With PBEsol ΔSCF on r2SCAN+rVV10 geometries, we obtain for a C atom (in a molecule with no bond to the surface; bonded to 3 C and Hf; one of 2 alike) of intact adsorbed Hf(MeCp)2Me(OMe) on trimethylsilylated α-cristobalite SiO₂(101) (2.4 OSiMe3/nm², 2.4 OH/nm²) (adsorption density 0.61 nm⁻²) (remark: its lab check passed, but had no case like this; one of several forms of this termination) a binding energy Eb of the carbon 1s level with respect to the vacuum level of the surface without adsorbates (calibrated to one measured line) of 289.18 eV.
With r2SCAN ΔSCF on r2SCAN+rVV10 geometries, we obtain for a C atom (in C2H5; bonded to 3 H and C; one of 2 alike) of the adsorbed product of the step ZnEt* → Zn* + Et* (earlier: ZnEt2 dissociates at its bond to Et) on clean (100) surface of germanium with p(2×2) ordering of buckled dimers (adsorption density 0.78 nm⁻²) (remark: its lab check passed, but had no case like this; the product may have lower forms) a binding energy Eb of the carbon 1s level with respect to the vacuum level of the surface without adsorbates (calibrated to one measured line) of 289.51 eV.
With r2SCAN ΔSCF on r2SCAN+rVV10 geometries, we obtain for a C atom (bonded to 3 H and C; 2.1 Å above the adsorbate-free surface's top heavy atom; one of 2 alike) of intact adsorbed GaEt3 on clean (1̄11) face of ZrO₂ in the monoclinic phase (adsorption density 0.75 nm⁻²) (remark: its lab check passed, but had no case like this) a binding energy Eb of the carbon 1s level with respect to the vacuum level of the surface without adsorbates (calibrated to one measured line) of 289.17 eV.
Calculations on a C atom (bonded to H, O and 2 C) of intact adsorbed AlMe2(OiPr) on clean (001) face of HfO₂ in the monoclinic phase (adsorption density 0.95 nm⁻²) with PBEsol ΔSCF on r2SCAN+rVV10 geometries (remark: its lab check passed, but had no case like this; the surface is metastable, as it has a lower form; at best metastable, as a reacted form is lower; a bond of the surface opens) yield a binding energy Eb of the carbon 1s level with respect to the vacuum level of the surface without adsorbates (calibrated to one measured line) of 292.11 eV.
Calculations on a C atom (bonded to 3 F and C; one of 2 alike) of intact adsorbed hexafluoroacetylacetone (enol) on amorphous Al2O3 with 7.2 F per nm² (coverage 0.90 per nm²) with PBEsol ΔSCF on r2SCAN+rVV10 geometries (remark: its lab check passed, but had no case like this; one small patch, and a learned potential made the glass; the surface is metastable, as it has a lower form) yield a binding energy Eb of the carbon 1s level with respect to the vacuum level of the surface without adsorbates (calibrated to one measured line) of 298.72 eV.
With HSE06 ΔSCF on r2SCAN+rVV10 geometries, we obtain for a C atom (in C2H5S; bonded to 2 H, C and S) of reacted EtSH (split into C2H5S (on Si) and H (on Si)) on clean Si(111) 2×2, adatom/rest-atom reconstructed (adsorption density 0.65 nm⁻²) (remark: its lab check passed, but had no case like this; the real surface's full reconstruction is left out; other products may be lower) a binding energy Eb of the carbon 1s level with respect to the vacuum level of the surface without adsorbates (calibrated to one measured line) of 289.88 eV.
With r2SCAN ΔSCF on r2SCAN+rVV10 geometries, we obtain for a C atom (in a molecule with no bond to the surface; bonded to 2 H and 2 C) of intact adsorbed EtCOOH on β-Si₃N₄ (0001) facet functionalized with NH₂ at 6.0/nm² and NH at 6.0/nm² (adsorption density 0.67 nm⁻²) (remark: its lab check passed, but had no case like this) a binding energy Eb of the carbon 1s level with respect to the vacuum level of the surface without adsorbates (calibrated to one measured line) of 289.57 eV.
With HSE06 ΔSCF on r2SCAN+rVV10 geometries, we obtain for a C atom (bonded to 2 H, C and S) of intact adsorbed EtSH on chlorinated rutile TiO2(110), with 2.6 terminal Cl and 2.6 bridging Cl per nm² (adsorption density 0.87 nm⁻²) (remark: its lab check passed, but had no case like this) a binding energy Eb of the carbon 1s level with respect to the vacuum level of the surface without adsorbates (calibrated to one measured line) of 291.31 eV.
With r2SCAN ΔSCF on r2SCAN+rVV10 geometries, we obtain for a C atom (in CH3; bonded to 3 H, and to Ru of the surface) of reacted ZnMe2 (split into CH3Zn (on Ru) and CH3 (on Ru)) on Ru(0001) with one hcp-bound O atom per four top-layer Ru atoms (2×2 periodicity) (adsorption density 0.99 nm⁻²) (remark: its lab check passed, but had no case like this; other products may be lower) a BE(C 1s) relative to the Fermi edge with single-line experimental calibration of 282.32 eV.
Calculations on a C atom (bonded to 3 H and Si; one of 3 alike) of intact adsorbed SiMe3Cl on Cu(100) (clean surface) (adsorption density 0.99 nm⁻²) with PBEsol ΔSCF on r2SCAN+rVV10 geometries (remark: its lab check passed, but had no case like this; the hole is probably overscreened in this small cell) yield a BE(C 1s) relative to the Fermi edge with single-line experimental calibration of 284.49 eV.
Calculations on a C atom (bonded to 3 H and N; one of 4 alike) of intact adsorbed SiMe2(NMe2)2 on adsorbate-free β-Ga₂O₃(010) (adsorption density 0.73 nm⁻²) with HSE06 ΔSCF on r2SCAN+rVV10 geometries (remark: its lab check passed, but had no case like this; the surface is metastable, as it has a lower form; at best metastable, as a reacted form is lower) yield a binding energy Eb of the carbon 1s level with respect to the vacuum level of the surface without adsorbates (calibrated to one measured line) of 292.10 eV.
With r2SCAN ΔSCF on r2SCAN+rVV10 geometries, we obtain for a C atom (in C3H9Si; bonded to 3 H and Si; one of 3 alike) of reacted SiHMe3 (split into C3H9Si (on O) and H (on Zn)) on (0001)-oriented wurtzite-phase ZnO, surface-hydroxylated to 5.6 bridging OH groups/nm² (adsorption density 0.92 nm⁻²) (remark: its lab check passed, but had no case like this; the slab has an unscreened polarization field; the slab's own field lowers the top's lines by roughly 0.2 eV against the substrate's; other products may be lower) a binding energy Eb of the carbon 1s level with respect to the vacuum level of the surface without adsorbates (calibrated to one measured line) of 287.24 eV.